With LDA on r²SCAN+rVV10 geometries, we obtain for a w-AlN(0001) capacitor with IrO2-terminated SrIrO3(001) electrodes under short-circuit boundary conditions (8 cation planes thick, cubic perovskite SrIrO3 strained to fit the film, single domain) (remark: not checked against measurements; an electrode reconstructed; an interface reacted) an electric field across the film thickness (negative when opposing the polarisation) of -2.7 MV/cm.